DFT results

CdPbGePAs in P1
functional: r2SCAN meta-GGA
cell volume per atom: 25.0 Å3/atom